With HSE06, we obtain for Cu2CdSiS3Se [Cm, monoclinic] a calculated band gap of 2.1 eV.
Calculations on LiPbP [P4/nmm, tetragonal] with r²SCAN yield a calculated minimum direct energy gap of 0.682 eV.
Calculations on CsVTe3 [C2221, orthorhombic] with r²SCAN yield a frequency of the lowest Γ-point optical mode (negative values denote imaginary frequencies) of 32.12 cm⁻¹.
With WC, we obtain for HfAuGa [F-43m, cubic] a reciprocal of the direction-averaged inverse hole effective mass of 0.762 m₀.
Calculations on Cu4Zn2Sn2Se7S [P1, triclinic] with PBEsol (remark: without LO-TO splitting) yield an ω_max(Γ) of 304 cm⁻¹.
With OFR2, we obtain for Al7PSb6 [I-4m2, tetragonal] a conduction-band effective mass of 0.24 m₀.
Calculations on Fe6InSi [P4/mmm, tetragonal] with PBEsol+DMFT yield a largest long-lived d-shell local moment in the paramagnetic state of 2.420 μB and a maximum instantaneous local moment of a d shell of 2.659 μB.
With PBEsol, we obtain for ZrGaAl [Pmma] (remark: doubtful: it relaxed to a cell whose proportions differ from the given one's by over 8%) an electronic density of states near the Fermi level (within about 0.2 eV) of 0.378 states/eV per atom.
Calculations on AlB2N3 [Cm, monoclinic] (biaxially strained by -1% in the (001) plane) with PBEsol on HSE06 bands with spin–orbit coupling yield an isotropically averaged electron mobility μe at 300 K of 96.83 cm²/(V s), a mean electron mobility in the plane of strain at 300 K of 102.0 cm²/(V s) and an out-of-plane electron mobility at 300 K under in-plane strain of 86.45 cm²/(V s).
Calculations on Hg4SSe2Te [Pmm2] with Stillinger-Weber (force field) (remark: without LO-TO splitting) yield an ω_max(Γ) of 333 cm⁻¹.
Calculations on MgWO4 [Cmcm] with optPBE-vdW (remark: doubtful) yield a conduction-band effective mass of 5.02 m₀.
Calculations on HgMg3Se3Te [P3m1, trigonal] (biaxially strained by -1.2% in the (11-20) plane) with r²SCAN yield a frequency of the lowest Γ-point optical mode (negative values denote imaginary frequencies) of 22.67 cm⁻¹.